Calculations on AgCd3Cl8 [C2/m] with HSE yield a largest magnitude of the magnetisation integrated over one Ag-centred atomic sphere of 0.42 Bohr magnetons and a largest magnitude of the magnetisation integrated over one Cl-centred atomic sphere of 0.14 Bohr magnetons.
Calculations on Ti<sub>3</sub>CrMn<sub>4</sub> [P4/mmm] with r²SCAN yield a magnetisation μ<sub>0M</sub> of 0.30 T and a spin polarization at the Fermi level of -46 %.
With r²SCAN, we obtain for TiNbVZn [P4mm] a volume-specific absorption cross-section σ<sub>abs</sub>/V of a small sphere in H₂O (400–700 nm) of 11 μm²/μm³ and a volume-specific absorption cross-section σ<sub>abs</sub>/V of a small sphere in H₂O (700–1350 nm) of 4.8 μm²/μm³.
With r²SCAN, we obtain for the 237Np Mössbauer spectrum of NpNi [Fd-3m] a Np isomer shift δ (vs. NpAl<sub>2</sub>) of -8 mm/s and a quadrupole coupling eQV_zz at the Np site of 0.00 mm/s.
With r²SCAN, we obtain for La<sub>2</sub>RhAg [P2<sub>1</sub>/m] an Ag 4d electron count per atom (filled states) of 9.8 and a barycentre of the filled part of the Ag 4d band referenced to the Fermi energy of -5.32 eV.
With r²SCAN, we obtain for La<sub>2</sub>Cu<sub>2</sub>Ge<sub>3</sub> [Cmcm] a La 5d electron count per atom (filled states) of 2.3, a barycentre of the filled part of the La 5d band referenced to the Fermi energy of -2.70 eV, a La 4f electron count per atom (filled states) of 0.2, a barycentre of the filled part of the La 4f band referenced to the Fermi energy of -2.00 eV, a Cu 3d electron count per atom (filled states) of 9.7 and a barycentre of the filled part of the Cu 3d band referenced to the Fermi energy of -3.21 eV.
Calculations on IrPdIn<sub>2</sub> [P4/mmm] with r²SCAN yield a color coordinate L* of 74, a CIE a* of 0.00, a b* (CIELAB color) of 3 and a CIELAB chroma of 3.
With r2SCAN + spin-orbit coupling, we obtain for ScVAl [Imma] an orbital contribution to the V magnetic moment with spins oriented along the c axis of -0.022 Bohr magnetons and an orbital moment μ<sub>L</sub> of V for b-axis magnetisation of -0.020 Bohr magnetons.
With r2SCAN+rVV10, we obtain for C<sub>16</sub>H<sub>16</sub>BrNO<sub>3</sub> [P-1] a formation energy from the elements of -0.12 eV per atom.
With r2SCAN+U, we obtain for Sr<sub>2</sub>W<sub>3</sub>O<sub>10</sub> [C2/m] a W 5d electron count per atom (filled states) of 3.2, a tungsten 5d band centre (filled states only, valence band top at zero) of -5.78 eV, an O 2p electron count per atom (filled states) of 5.0 and an oxygen 2p band centre (filled states only, valence band top at zero) of -4.61 eV.
With r²SCAN, we obtain for ZrIrPdZn [I-4m2] a ρλ product along the least favorable axis of 51.8 ×10⁻¹⁶ Ω m².
With r2SCAN+U+rVV10 shifted to the HSE06 gap, we obtain for CsRbMnCl<sub>4</sub> [P2<sub>1</sub>/m] a direct absorption onset at α = 1 μm⁻¹ of 5.62 eV, a calculated optical absorption onset relative to E<sub>g</sub> of 0.33 eV, a direct absorption onset at α = 10 μm⁻¹ of 6.58 eV, an α<sub>dir</sub>(589 nm) of 0.00 per μm and a photovoltaic efficiency limit of a 0.5 μm film from direct optical transitions of 0.0 %.